Calculated properties

r2SCAN+rVV10 run on AlN(10-10) with 1 ML of OH on Al and 1 ML of H on N (1 ML = one per top-layer atom of that element), W atom (bonded to 6 F, and to O of the surface) of intact adsorbed WF6, coverage 1.08 per nm² (remark: the surface is metastable, as it has a lower form; partly dissociated, with a bond stretched by over 18%; at best metastable, as a reacted form is lower; a bond of the surface opens) finished: min. W-F bond distance = 1.85 Å, longest W–F bond = 2.19 Å, adsorbate–surface W–O bond length = 1.81 Å, height relative to the topmost heavy atom of the surface before adsorption = 1.5 Å